Computed values

OrbMol (a learned potential, on PBE0 structures) gives the insertion of SiHI into H3Si-F a binding energy of the complex of 23.51 kJ/mol and an insertion barrier of 28.47 kJ/mol.
CCSD(T) at the basis limit gives the insertion SnCl(PH2) + H3Sn–NH2 → H3Sn–SnCl(PH2)–NH2 a binding energy of the complex of 104.17 kJ/mol, an insertion barrier of -6.50 kJ/mol and a reaction energy of -90.36 kJ/mol.
r2SCAN (PySCF) gives the insertion AlH + H3Si–OCH3 → H3Si–AlH–OCH3 a binding energy of the complex of 66.38 kJ/mol, an insertion barrier of -34.14 kJ/mol and a reaction energy of -190.87 kJ/mol.
OrbMol (a learned potential, on PBE0 structures) gives the insertion of SiH(NH2) into H3Sn-I a binding energy of the complex of 16.54 kJ/mol, an insertion barrier of -0.62 kJ/mol and a reaction energy of -140.45 kJ/mol.
CCSD(T) at the basis limit gives the insertion of Al(CH3) into H3Si-Br a binding energy of the complex of 10.45 kJ/mol, an insertion barrier of 28.01 kJ/mol and a reaction energy of -193.05 kJ/mol.
r2SCAN (PySCF) predicts that the insertion AlH + H3Si–NH2 → H3Si–AlH–NH2 has a binding energy of the complex of 65.14 kJ/mol, an insertion barrier of -1.18 kJ/mol and a reaction energy of -194.97 kJ/mol.
MP2 (Psi4) gives the insertion AlCl + H3Si–NH2 → H3Si–AlCl–NH2 a binding energy of the complex of 32.17 kJ/mol, an insertion barrier of 62.38 kJ/mol and a reaction energy of -120.31 kJ/mol.
CCSD(T) at the basis limit predicts that FH2Si–I bond activation via SiF2 insertion has a binding energy of the complex of 11.79 kJ/mol, an insertion barrier of 35.81 kJ/mol and a reaction energy of -117.47 kJ/mol.
ωB97M-V (PySCF, def2-TZVPD, basis: jun-cc-pV(T+d)Z) gives H3Ge–Cl bond activation via AlCl insertion a binding energy of the complex of 18.40 kJ/mol and a reaction energy of -165.42 kJ/mol.
CCSD(T) (PySCF, basis: jun-cc-pV(T+d)Z, threshold: 3e-05) predicts that the insertion of SiH(SiH3) into H3Si-PH2 has a binding energy of the complex of 107.74 kJ/mol, an insertion barrier of -24.11 kJ/mol and a reaction energy of -230.30 kJ/mol.
OrbMol (a learned potential, on PBE0 structures) gives the insertion SiHF + H3Si–PH2 → H3Si–SiHF–PH2 a binding energy of the complex of 43.21 kJ/mol, an insertion barrier of 37.27 kJ/mol and a reaction energy of -177.97 kJ/mol.
CCSD(T) at the basis limit predicts that Cl3Si–Cl bond activation via SiF2 insertion has a binding energy of the complex of 7.90 kJ/mol, an insertion barrier of 75.25 kJ/mol and a reaction energy of -132.98 kJ/mol.
OrbMol (a learned potential, on PBE0 structures) gives H3Si–F bond activation via SiHCl insertion a binding energy of the complex of 23.35 kJ/mol, an insertion barrier of 24.47 kJ/mol and a reaction energy of -183.31 kJ/mol.
CCSD(T) at the basis limit predicts that the insertion AlH + H3Si–NHSiH3 → H3Si–AlH–NHSiH3 has a binding energy of the complex of 41.79 kJ/mol, an insertion barrier of 38.13 kJ/mol and a reaction energy of -168.43 kJ/mol.
CCSD(T) (PySCF, jul-cc-pV(D+d)Z) gives the insertion AlF + H3SiH2Si–OH → H3SiH2Si–AlF–OH a binding energy of the complex of 33.32 kJ/mol, an insertion barrier of 39.56 kJ/mol and a reaction energy of -118.66 kJ/mol.
OrbMol (a learned potential, on PBE0 structures) predicts that H3Si–I bond activation via SiF2 insertion has a binding energy of the complex of 14.30 kJ/mol, an insertion barrier of 59.23 kJ/mol and a reaction energy of -114.96 kJ/mol.
MP2 (PySCF) predicts that the insertion SiH(OH) + H3Si–SH → H3Si–SiH(OH)–SH has a binding energy of the complex of 30.61 kJ/mol, an insertion barrier of 5.53 kJ/mol and a reaction energy of -194.56 kJ/mol.
CCSD(T) at the basis limit gives H3Si–I bond activation via SnHCl insertion a binding energy of the complex of 40.26 kJ/mol, an insertion barrier of 44.10 kJ/mol and a reaction energy of -88.47 kJ/mol.
CCSD(T) at the basis limit predicts that the insertion GaH + H3Si–OH → H3Si–GaH–OH has a binding energy of the complex of 20.10 kJ/mol, an insertion barrier of 64.95 kJ/mol and a reaction energy of -56.93 kJ/mol.
ωB97M-V (PySCF, def2-TZVPD) gives the insertion of AlF into H3Sn-PH2 a binding energy of the complex of 12.71 kJ/mol, an insertion barrier of 84.44 kJ/mol and a reaction energy of -87.73 kJ/mol.
OrbMol (a learned potential, on PBE0 structures) gives the insertion of GeH2 into H3Si-NH2 a binding energy of the complex of 81.95 kJ/mol, an insertion barrier of -1.37 kJ/mol and a reaction energy of -116.82 kJ/mol.
OrbMol (a learned potential, on PBE0 structures) gives the insertion SiF2 + H3Si–NH2 → H3Si–SiF2–NH2 a binding energy of the complex of 50.75 kJ/mol, an insertion barrier of 33.00 kJ/mol and a reaction energy of -141.85 kJ/mol.
MP2 (Psi4) gives the insertion SiI2 + H3Ge–NH2 → H3Ge–SiI2–NH2 a binding energy of the complex of 115.17 kJ/mol, an insertion barrier of -29.40 kJ/mol and a reaction energy of -231.29 kJ/mol.
HSE06 (Psi4) gives the insertion CF2 + H3Si–NH2 → H3Si–CF2–NH2 a binding energy of the complex of -14.07 kJ/mol, an insertion barrier of 5.96 kJ/mol and a reaction energy of -179.19 kJ/mol.
OrbMol (a learned potential, on PBE0 structures) predicts that the insertion SiF(CH3) + H3Si–OH → H3Si–SiF(CH3)–OH has a binding energy of the complex of 37.97 kJ/mol, an insertion barrier of -5.78 kJ/mol and a reaction energy of -195.95 kJ/mol.
CCSD(T) at the basis limit gives H3Si–Cl bond activation via SiHI insertion a binding energy of the complex of 22.68 kJ/mol, an insertion barrier of 15.53 kJ/mol and a reaction energy of -183.13 kJ/mol.
CCSD(T) at the basis limit gives the insertion SiHCl + H3SiH2Si–OH → H3SiH2Si–SiHCl–OH a binding energy of the complex of 62.31 kJ/mol, an insertion barrier of -27.68 kJ/mol and a reaction energy of -212.60 kJ/mol.
CCSD(T) (PySCF, jul-cc-pV(D+d)Z) predicts that the insertion AlCl + H3Si–NHSiH3 → H3Si–AlCl–NHSiH3 has a binding energy of the complex of 24.39 kJ/mol, an insertion barrier of 73.93 kJ/mol and a reaction energy of -109.59 kJ/mol.
ωB97M-V (Psi4, def2-TZVPD) gives the insertion SnHCl + H3Sn–NH2 → H3Sn–SnHCl–NH2 a binding energy of the complex of 105.75 kJ/mol, an insertion barrier of -9.69 kJ/mol and a reaction energy of -99.23 kJ/mol.
ωB97M-V (PySCF, def2-TZVPD) gives the insertion CF(OH) + H3Si–NH2 → H3Si–CF(OH)–NH2 a binding energy of the complex of -61.13 kJ/mol, an insertion barrier of 51.34 kJ/mol and a reaction energy of -121.33 kJ/mol.
OrbMol (a learned potential, on PBE0 structures) predicts that H3Si–Cl bond activation via SiH(NH2) insertion has a binding energy of the complex of 10.36 kJ/mol, an insertion barrier of 27.49 kJ/mol and a reaction energy of -157.01 kJ/mol.
CCSD(T) at the basis limit predicts that the insertion SiHCl + ClH2Si–NH2 → ClH2Si–SiHCl–NH2 has a binding energy of the complex of 80.96 kJ/mol, an insertion barrier of -24.65 kJ/mol and a reaction energy of -179.58 kJ/mol.